Formula  Symmetry  Case  Method  Result
CuSb2Sn  #122  -0.75% biaxial strain in the (001) plane  r2SCAN  volume 29.4 Å³ per atom
C7H13ClN2O5  #14  -  PBE0  computed band gap 6.93 eV